Calculated properties

r²SCAN+rVV10 predicts that trigonal NpNaCsBr$_{6}$ (space group P$\bar{3}$1c, No. 163) has a saturation magnetisation μ_0M_s of 0.095 T.
r²SCAN gives Na3Sr2NbSe6 (space group C2/m) a r²SCAN energy gap without spin-orbit interaction of 0.98 eV.